Calculated properties

| formula | system | functional | net Bader charge on the adsorbate [e] | vacuum level shift on adsorption [eV] |
|---|---|---|---|---|
| TiCp(NMe2)3 adsorbed on α-cristobalite SiO2(101) with 4.9 single silanols per nm² | molecularly adsorbed at 0.61 per nm² | r2SCAN+rVV10 | 0.11 | -0.67 |